Calculated properties

Calculations on Ru6Ta5Sc in Cmmm, no. 65 with DFT (r2SCAN) yield a scandium 3d density of states at the Fermi energy per eV per scandium atom of 0.24, a tantalum 5d density of states at the Fermi energy per eV per tantalum atom of 0.88 and a ruthenium 4d density of states at the Fermi energy per eV per ruthenium atom of 0.72.
With DFT (r2SCAN), we obtain for Cu4MgLa2Si3 in P-4m2, no. 115 a shear modulus of 56.3 GPa, an elastic modulus (E) of 142 GPa, a ν of 0.26, a theoretical density of 5.97 g cm⁻³, a bulk modulus B of 97.2 GPa and an A_U of 0.36.
Calculations on RhCsTeO6 in P312, no. 149 with DFT (r2SCAN) yield an electron effective mass in the ab plane of 17 m₀ and an electron effective mass along [001] of 11 m₀.
With r2SCAN+U, we obtain for potassium chromite (KCrO2) in R-3m, no. 166 a principal component of the electric field gradient at the potassium site of -7.52 ×10²¹ V/m², a (V_xx − V_yy)/V_zz at the K site of 0.01, a K NQCC (absolute value) of 11.0 MHz, a highest-frequency K NQR line of 5.48 MHz, a principal component of the electric field gradient at the chromium site of 1.59 ×10²¹ V/m² and a (V_xx − V_yy)/V_zz at the Cr site of 0.10.
Calculations on Am6NiSi2S14 in P3, no. 143 with DFT (r2SCAN) yield a magnetic moment per atom of 1.48 μB per atom.
Calculations on Nb2HfTe4Se2 in P3m1, no. 156 with r2SCAN+rVV10 yield a μ_0M of 0.085 T and a degree of spin polarisation at the Fermi energy of -8 %.
With r2SCAN+rVV10, we obtain for MoWTe3Se in P3m1, no. 156 a d_NN(W–Se) of 2.57 Å, a d_NN(Mo–Te) of 2.71 Å and a d_NN(W–Te) of 2.71 Å.
Calculations on PbTl3I5 in P2_12_12_1, no. 19 with r2SCAN+rVV10 yield a 5p-projected electron count per I site in the occupied bands of 5.2 and a centroid of the occupied I 5p PDOS (E_VBM = 0) of -1.32 eV.
Calculations on Sn3ZnRh4La2 in P-4m2, no. 115 with DFT (r2SCAN) yield a mean atomic volume of 21.1 Å^3/atom.
With r2SCAN+U, we obtain for RhNi2Ag3O6 in C2/m, no. 12 an ω_p of 1.80 eV, a r.m.s. Fermi speed of 2.02 ×10⁵ m/s, a product of electrical resistivity ρ and carrier mean free path λ of 32.5 ×10⁻¹⁶ Ω m², a minimum plasma frequency of 1.71 eV, a maximum plasma frequency of 1.98 eV and a best-axis ρλ of 27.3 ×10⁻¹⁶ Ω m².
Calculations on olivine magnesium manganese silicate with r2SCAN+U yield a C11 of 174 GPa, a C12 of 89.7 GPa, a C13 of 74.5 GPa, a C22 of 228 GPa, a C23 of 83.7 GPa and a C33 of 284 GPa.
Calculations on molybdenum(III) metaphosphate (MoP3O9) in Cc, no. 9 with r2SCAN+U yield a 4d-projected electron count per Mo site in the occupied bands of 4.0, a centroid of the occupied Mo 4d PDOS (E_VBM = 0) of -2.59 eV, a 3p-projected electron count per P site in the occupied bands of 1.0, a centroid of the occupied P 3p PDOS (E_VBM = 0) of -7.02 eV, a 2p-projected electron count per O site in the occupied bands of 4.9 and a centroid of the occupied O 2p PDOS (E_VBM = 0) of -4.55 eV.